Simulation summary

Ca3Ge2P4 (P2_1/c) | HSE06 with spin-orbit coupling where it matters, at 300 K | m*_DOS,e (HSE06): 1.25 m₀
BaIn2Te4 (Cccm) | HSE06 with spin-orbit coupling where it matters, at 300 K | m*_DOS,e (HSE06): 0.30 m₀
NbMo2O6 (P4_2/mnm) | HSE06 with spin-orbit coupling where it matters, at 300 K (remark: without spin-orbit coupling) | m*_DOS,e (HSE06): 0.79 m₀
BeCdGe2As4 (I-4) | HSE06 with spin-orbit coupling where it matters, at 300 K | m*_DOS,e (HSE06): 0.36 m₀